Calculated properties

WC-type TaN, Ta-site Mg paired with a Ta monovacancy, in the lowest form on its migration path by DFT-PBEsol (remark: not checked against measurements) → algebraically smallest eigenvalue of P_ij, the elastic dipole tensor (positive if the crystal expands) -27.4 eV, intermediate eigenvalue of the elastic dipole tensor (positive for lattice expansion) -2.2 eV, largest eigenvalue of the defect force-dipole tensor (positive when the defect expands the lattice) -0.8 eV
PbCuY (P6₃mc), r2SCAN structure by hybrid DFT (HSE06) → v_F (Fermi-surface average) 6.77 ×10⁵ m/s
H-terminated Si(100)-(2×1) (one H per dimer atom), etch step (*O)(*Si)(*SiH)SiH + HCl(g) → (*Si)(*SiH)SiHCl + *OH (HCl breaking the Si-O back bond; O inserted in one of its back bonds), 1.18 nm² cell by r²SCAN+rVV10 → Si-Cl distance at the transition state (a bond that the reaction forms) 2.25 Å, O-H distance at the transition state (a bond that the reaction forms) 0.98 Å, chlorine–hydrogen separation in the transition state for the bond that breaks 2.12 angstrom, silicon–oxygen separation in the transition state for the bond that breaks 1.93 angstrom
elementary step cyclo[C(CH₂CH₃)CH₂CH₂CH₂CH₂]* → cyclo[C(CH₂CH₃)CH₂CH₂CH₂CH]* + H* on the Mo(110) surface by rev-vdW-DF2 (remark: this method missed its lab check) → activation energy from the adsorbed reactant 0.15 eV
amorphous phase of SiO₂, reaction Si-O + H2O → Si-OH + H-O of one molecule with one Si-O bond, at one 1.62 Å bond picked as typical, with the attacked Si bonded to 4 O, and the leaving O to 2 Si at an angle of 128° to the bond by transition-state theory on r²SCAN+rVV10 (remark: not checked against measurements; a learned potential made the glass; may be several orders of magnitude too high; no tunnelling or back reaction) → common logarithm of the rate constant in s⁻¹ at T = 25 °C, given a molecule neighboring the bond -12.2, log₁₀ of the pseudo-first-order rate constant per bond in s⁻¹, in equilibrium with gas at 1 bar and 25 °C -13.7
amorphous In-Ga-Zn oxide (In:Ga:Zn = 1:3:6), Ga atom (bonded to 4 O; 3.70 Å from the defect) at an O vacancy holding two H (charge 0; as two H on metals; the missing O was bonded to 1 Ga and 3 Zn; nearest metals Ga at 1.9 Å, Zn at 2.0 Å, Zn at 2.0 Å, Zn at 2.3 Å and Ga at 3.4 Å) by DFT (r2SCAN) (remark: not checked against measurements; a learned potential made the glass; with the core hole its sign may differ) → initial-state gallium 1s core-electron binding energy minus its mean value in the film without defects -0.09 eV, initial-state gallium 1s core-electron binding energy minus that of the same atom without the defect 0.07 eV
TiZrTe₄ (P2/m), r2SCAN structure, axes b < c < a by LAK + Boltzmann transport with a constant mean free path (remark: not checked against measurements; without dispersion, so weakly bound layers or chains may lie too far apart) → orbital MR (B ⊥ I, Bλ = 100 T nm, three-axis average) 3.9 %, orbital MR (B ⊥ I, Bλ = 1000 T nm, three-axis average) 95 %, relative resistivity change from orbital motion in a longitudinal magnetic field, averaged over three axes at Bℓ = 100 T nm 1.9 %, relative resistivity change from orbital motion in a longitudinal magnetic field, averaged over three axes at Bℓ = 1000 T nm 22 %
gaseous InCl2(OSiMe3)⁺, doublet, cation of: dichloro(trimethylsiloxo)indium by ωB97X-D3(BJ) → Hirshfeld partial charge on indium 0.80 e, lowest Hirshfeld partial charge on any Cl atom -0.17 e, highest Hirshfeld charge on any Cl atom -0.14 e, Hirshfeld charge on the trimethylsiloxo ligand 0.51 e, net Hirshfeld spin population at the In site 0.00, Hirshfeld spin on each Cl 0.00